Computed values

Within MACE-MPA-0 (machine-learned potential), trigonal Al₃BN₃Sb [P3m1, no. 156] (remark: doubtful: the cell is unstable against strain in DFT) is found to have a G_Hill of 27.28 GPa, a Hill-averaged Young's modulus of 76.26 GPa, an elastic tensor component C11 of 277.2 GPa, an elastic tensor component C12 of 152.5 GPa, an elastic tensor component C13 of 47.13 GPa and an elastic tensor component C33 of 159.8 GPa.

trigonal Ga₂Ca₂Se₅ [P-3m1, no. 164] was studied in PET-MAD-S 1.6+D3(BJ) (machine-learned potential), where its G_Hill equals 19.39 GPa, its Hill-averaged Young's modulus equals 49.51 GPa, its elastic tensor component C11 equals 76.52 GPa, its elastic tensor component C12 equals 30.22 GPa, its elastic tensor component C13 equals 17.82 GPa and its elastic tensor component C33 equals 55.53 GPa.

tetragonal CrV₄ [I4/m, no. 87] was studied in PET-OMat-S (machine-learned potential), where its G_Hill equals 23.33 GPa, its Hill-averaged Young's modulus equals 67.12 GPa, its elastic tensor component C11 equals 232.7 GPa, its elastic tensor component C12 equals 175.2 GPa, its elastic tensor component C13 equals 135.4 GPa and its elastic tensor component C33 equals 281.7 GPa.

cubic RuSe₂ [Pa-3, no. 205] was studied in r2SCAN, where its G_Hill equals 103.2 GPa, its Hill-averaged Young's modulus equals 251.8 GPa, its elastic tensor component C11 equals 335.2 GPa, its elastic tensor component C12 equals 56.97 GPa, its elastic tensor component C44 equals 84.42 GPa and its isotropic Poisson ratio (VRH) equals 0.220.

NbNiPd [I4mm] was studied in PET-OMat-S (machine-learned potential), where its G_Hill equals 49.27 GPa, its Hill-averaged Young's modulus equals 135.9 GPa and its isotropic Poisson ratio (VRH) equals 0.379.

CdHg5Se2Te4 [C2] was studied in PET-MAD-S 1.6+D3(BJ) (machine-learned potential), where its G_Hill equals 11.62 GPa, its Hill-averaged Young's modulus equals 31.99 GPa, its frequency of the highest optical mode at Γ in the computed cell equals 170.5 cm^-1, its excess enthalpy over a mechanical mixture of I-4m2 Hg₃SeTe₂ and I-4m2 Cd₃SeTe₂ equals -3.250 meV atom⁻¹, its isotropic Poisson ratio (VRH) equals 0.376 and its polycrystalline longitudinal sound velocity equals 2.792 km/s.

monoclinic V₂MgF₆ [C2/m, no. 12] was studied in rVV10 (remark: not the ground state), where its G_Hill equals 23.42 GPa, its Hill-averaged Young's modulus equals 59.36 GPa, its largest on-site spin moment equals 2.385 Bohr magnetons and its isotropic Poisson ratio (VRH) equals 0.267.

Within MACE-MPA-0 (machine-learned potential), tetragonal AlMnV [I4mm, no. 107] is found to have a G_Hill of 95.92 GPa, a Hill-averaged Young's modulus of 240.7 GPa, an elastic tensor component C11 of 287.1 GPa, an elastic tensor component C12 of 107.2 GPa, an elastic tensor component C13 of 104.5 GPa and an elastic tensor component C33 of 264.8 GPa.

Mg3Rh2Au [Cmmm] was studied in PET-OMat-S (machine-learned potential), where its G_Hill equals 55.97 GPa, its Hill-averaged Young's modulus equals 142.5 GPa, its isotropic Poisson ratio (VRH) equals 0.273, its polycrystalline longitudinal sound velocity equals 4.656 km/s, its transverse wave speed c_T in a polycrystalline solid equals 2.600 km/s and its elastic-constant Debye temperature T_D equals 342.7 K.

Within PET-MAD-S 1.6 (machine-learned potential), rhombohedral AlGa₂In₂N₅ [R3m, no. 160] is found to have a G_Hill of 81.26 GPa, a Hill-averaged Young's modulus of 209.9 GPa, an elastic tensor component C11 of 294.8 GPa, an elastic tensor component C12 of 106.0 GPa, an elastic tensor component C13 of 87.38 GPa and an elastic tensor component C33 of 362.2 GPa.

Within MACE-MPA-0 (machine-learned potential), monoclinic Sc₄GeSe₂O [P2/m, no. 10] is found to have a G_Hill of 53.17 GPa, a Hill-averaged Young's modulus of 131.4 GPa, an isotropic Poisson ratio (VRH) of 0.236, a polycrystalline longitudinal sound velocity of 5.642 km/s, a transverse wave speed c_T in a polycrystalline solid of 3.317 km/s and an elastic-constant Debye temperature T_D of 415.2 K.

Within MACE-MPA-0 (machine-learned potential), tetragonal NiNb₂ [I4/mcm, no. 140] is found to have a G_Hill of 48.05 GPa, a Hill-averaged Young's modulus of 133.2 GPa, an elastic tensor component C11 of 264.5 GPa, an elastic tensor component C12 of 193.2 GPa, an elastic tensor component C13 of 144.7 GPa and an elastic tensor component C33 of 265.9 GPa.

monoclinic Sn₄Se₅S₃ [Cm, no. 8] was studied in PBEsol, where its G_Hill equals 23.23 GPa, its Hill-averaged Young's modulus equals 57.64 GPa, its frequency of the highest optical mode at Γ in the computed cell equals 295.4 cm^-1, its excess enthalpy over a mechanical mixture of Fd-3m SnS₂ and Fd-3m SnSe₂ equals 3.451 meV atom⁻¹, its isotropic Poisson ratio (VRH) equals 0.240 and its polycrystalline longitudinal sound velocity equals 3.580 km/s.

Within SevenNet-l3i5 (machine-learned potential), monoclinic PdTlRbF₃Br [Pm, no. 6] is found to have a G_Hill of 5.88 GPa, a Hill-averaged Young's modulus of 15.40 GPa, a frequency of the highest optical mode at Γ in the computed cell of 444.3 cm^-1, an excess enthalpy over a mechanical mixture of Amm2 Rb₂PdF₃Br and Amm2 Tl₂PdF₃Br of -3.163 meV atom⁻¹, an isotropic Poisson ratio (VRH) of 0.310 and a polycrystalline longitudinal sound velocity of 2.027 km/s.

tetragonal Zn₃LaGe [I4mm, no. 107] was studied in PET-OMat-S (machine-learned potential), where its G_Hill equals 47.16 GPa, its Hill-averaged Young's modulus equals 115.9 GPa, its isotropic Poisson ratio (VRH) equals 0.229, its polycrystalline longitudinal sound velocity equals 4.428 km/s, its transverse wave speed c_T in a polycrystalline solid equals 2.624 km/s and its elastic-constant Debye temperature T_D equals 320.0 K.

Within SevenNet-l3i5+D3(BJ) (machine-learned potential), tetragonal HgKCsO₂ [I4mm, no. 107] is found to have a G_Hill of 9.88 GPa, a Hill-averaged Young's modulus of 26.23 GPa, an elastic tensor component C11 of 30.01 GPa, an elastic tensor component C12 of 13.68 GPa, an elastic tensor component C13 of 24.29 GPa and an elastic tensor component C33 of 75.71 GPa.

Within MACE-MPA-0 (machine-learned potential), tetragonal Ni₂PtFeN [P4/mmm, no. 123] (remark: not the ground state) is found to have a G_Hill of 76.82 GPa, a Hill-averaged Young's modulus of 203.0 GPa, an elastic tensor component C11 of 294.6 GPa, an elastic tensor component C12 of 148.8 GPa, an elastic tensor component C13 of 134.1 GPa and an elastic tensor component C33 of 282.7 GPa.

orthorhombic InAl₃Mn₂ [Fmmm, no. 69] was studied in HSE06 (remark: doubtful), where its G_Hill equals 40.52 GPa, its Hill-averaged Young's modulus equals 98.75 GPa, its frequency of the highest optical mode at Γ in the computed cell equals 347.7 cm^-1, its excess enthalpy over a mechanical mixture of P4/mmm MnAl₂ and P4/mmm MnIn₂ equals 47.72 meV atom⁻¹, its isotropic Poisson ratio (VRH) equals 0.218 and its polycrystalline longitudinal sound velocity equals 5.084 km/s.

rhombohedral Cd₄HgS₂Se₃ [R3m, no. 160] was studied in PET-OMat-S (machine-learned potential), where its G_Hill equals 15.40 GPa, its Hill-averaged Young's modulus equals 41.61 GPa, its elastic tensor component C11 equals 71.97 GPa, its elastic tensor component C12 equals 35.84 GPa, its elastic tensor component C13 equals 31.57 GPa and its elastic tensor component C33 equals 77.61 GPa.

Within SevenNet-l3i5+D3(BJ) (machine-learned potential), monoclinic NbTaGa₂O₈ [Cm, no. 8] is found to have a G_Hill of 57.58 GPa, a Hill-averaged Young's modulus of 155.3 GPa, a frequency of the highest optical mode at Γ in the computed cell of 908.6 cm^-1, an excess enthalpy over a mechanical mixture of C2/m GaNbO₄ and C2/m GaTaO₄ of 0.305 meV atom⁻¹, an isotropic Poisson ratio (VRH) of 0.348 and a polycrystalline longitudinal sound velocity of 6.489 km/s.

Within EAM (force field), tetragonal TiZr₂Mg [P4/mmm, no. 123] is found to have a G_Hill of 32.83 GPa, a Hill-averaged Young's modulus of 88.93 GPa, an elastic tensor component C11 of 167.6 GPa, an elastic tensor component C12 of 54.20 GPa, an elastic tensor component C13 of 87.33 GPa and an elastic tensor component C33 of 124.5 GPa.

Within MACE-MPA-0 (machine-learned potential), rhombohedral SrBaNaO₆I [R3, no. 146] is found to have a G_Hill of 18.82 GPa, a Hill-averaged Young's modulus of 48.37 GPa, an elastic tensor component C11 of 56.25 GPa, an elastic tensor component C12 of 13.12 GPa, an elastic tensor component C13 of 34.12 GPa and an elastic tensor component C33 of 88.63 GPa.

tetragonal Li₂KCsTe₂ [P4mm, no. 99] was studied in MACE-MPA-0 (machine-learned potential), where its G_Hill equals 10.24 GPa, its Hill-averaged Young's modulus equals 24.99 GPa, its elastic tensor component C11 equals 38.19 GPa, its elastic tensor component C12 equals 8.85 GPa, its elastic tensor component C13 equals 9.58 GPa and its elastic tensor component C33 equals 14.86 GPa.

KRbCu2ZrTe4 [P2] was studied in SevenNet-l3i5 (machine-learned potential), where its G_Hill equals 8.64 GPa, its Hill-averaged Young's modulus equals 22.77 GPa, its isotropic Poisson ratio (VRH) equals 0.319, its polycrystalline longitudinal sound velocity equals 2.591 km/s, its transverse wave speed c_T in a polycrystalline solid equals 1.337 km/s and its elastic-constant Debye temperature T_D equals 139.6 K.

Within PET-OMat-S (machine-learned potential), PbGeSi [C2/m] is found to have a G_Hill of 21.45 GPa, a Hill-averaged Young's modulus of 56.13 GPa, an isotropic Poisson ratio (VRH) of 0.309, a polycrystalline longitudinal sound velocity of 3.562 km/s, a transverse wave speed c_T in a polycrystalline solid of 1.874 km/s and an elastic-constant Debye temperature T_D of 205.7 K.

tetragonal Zn₄MgS₅ [I-4m2, no. 119] was studied in PET-MAD-S 1.6 (machine-learned potential), where its G_Hill equals 30.74 GPa, its Hill-averaged Young's modulus equals 80.71 GPa, its elastic tensor component C11 equals 122.1 GPa, its elastic tensor component C12 equals 33.20 GPa, its elastic tensor component C13 equals 59.49 GPa and its elastic tensor component C33 equals 98.05 GPa.

Within PET-OMAD-S (machine-learned potential), orthorhombic Pd₂YLaMg₂Si₄ [C222, no. 21] is found to have a G_Hill of 55.45 GPa, a Hill-averaged Young's modulus of 140.2 GPa, a frequency of the highest optical mode at Γ in the computed cell of 452.5 cm^-1, an excess enthalpy over a mechanical mixture of I-4m2 MgLaPdSi₂ and I-4m2 MgYPdSi₂ of 6.918 meV atom⁻¹, an isotropic Poisson ratio (VRH) of 0.264 and a polycrystalline longitudinal sound velocity of 5.607 km/s.

rhombohedral HgCa₂O₃ [R-3m, no. 166] was studied in PET-OMat-S+D3(BJ) (machine-learned potential), where its G_Hill equals 41.83 GPa, its Hill-averaged Young's modulus equals 108.1 GPa, its elastic tensor component C11 equals 134.7 GPa, its elastic tensor component C12 equals 49.01 GPa, its elastic tensor component C13 equals 43.83 GPa and its elastic tensor component C33 equals 265.1 GPa.

Within MACE-MPA-0 (machine-learned potential), hexagonal AgCa₃ [P-6m2, no. 187] is found to have a G_Hill of 7.02 GPa, a Hill-averaged Young's modulus of 18.93 GPa, an elastic tensor component C11 of 26.11 GPa, an elastic tensor component C12 of 19.19 GPa, an elastic tensor component C13 of 14.27 GPa and an elastic tensor component C33 of 41.74 GPa.

Within PET-OMAD-S+D3(BJ) (machine-learned potential), triclinic ZrSe₂Cl₂ [P-1, no. 2] is found to have a G_Hill of 18.21 GPa, a Hill-averaged Young's modulus of 45.81 GPa and an isotropic Poisson ratio (VRH) of 0.258.

Cu2MgGeSe4 [I-42m] was studied in PBEsol, where its G_Hill equals 22.87 GPa, its Hill-averaged Young's modulus equals 61.35 GPa, its elastic tensor component C11 equals 84.32 GPa, its elastic tensor component C12 equals 58.07 GPa, its elastic tensor component C13 equals 53.96 GPa and its elastic tensor component C33 equals 79.46 GPa.

Tl3Ga3S3Te2Se [P31m] was studied in SevenNet-0+D3(BJ) (machine-learned potential), where its G_Hill equals 5.93 GPa, its Hill-averaged Young's modulus equals 16.50 GPa, its elastic tensor component C11 equals 37.66 GPa, its elastic tensor component C12 equals 23.21 GPa, its elastic tensor component C13 equals 17.13 GPa and its elastic tensor component C33 equals 36.96 GPa.